DFT results

HSE06 at r2SCAN's lattice gives a pair made of a Te substitutional and a C interstitial defect in c-elemental silicon (charge +2, C1 symmetry, local vibrational mode: the 3rd highest of 5, mostly of atoms other than the defect's C) a harmonic wavenumber (64-site cell, one k-point) of 569 cm-1.
PBEsol gives the band of the bend of OH bonded to Si (2 modes per cell) at the reacting site after the step O-H* + Si(nPr)Cl3 → O-Si(nPr)Cl2* + HCl on α-cristobalite SiO2(101) slab bearing 4.9 single silanols (≡Si-OH) per square nanometer of surface (1.6 nm² cell) (remark: such values missed their lab check in r2SCAN+rVV10; the product may have lower forms; less sure, as it couples to atoms that were held) a harmonic wavenumber (intensity-weighted mean) of 853 cm-1.
r2SCAN+rVV10 gives the band of the bend of CH bonded to two C and Hf (mixed with the C-C stretch of CH bonded to two C and Hf; the 3rd highest in wavenumber of 5 such; 2 modes per cell) at the reacting site after the step N-H* + HfCp(NMe2)3 → N-Hf(C5H5)(NMe2)2* + HNMe2 on β-Si3N4(0001) with 6.0 NH2 and 6.0 NH per nm² (1.5 nm² cell) (remark: such values missed their lab check in r2SCAN+rVV10; the product may have lower forms) a harmonic wavenumber (intensity-weighted mean) of 1031 cm-1 and a harmonic wavenumber with D in place of H of 782 cm-1.
r²SCAN predicts that a H interstitial defect in monoclinic hafnium(IV) oxide (charge -1, C1 symmetry, local vibrational mode: the 2nd highest of 3) has a harmonic wavenumber of 1400 cm-1 and a harmonic wavenumber (D in place of the defect's H) of 1006 cm-1.
PBEsol at r2SCAN's lattice gives a pair made of a substitutional B impurity at the C site and a substitutional F impurity at the C site in 4H-carborundum (space group P6_3mc) (4H polytype, charge +2, Cs symmetry, local vibrational mode: the highest of 2, mainly a stretch of Si-B) (remark: may lie within the host's longitudinal optical band) a harmonic wavenumber of 971 cm-1.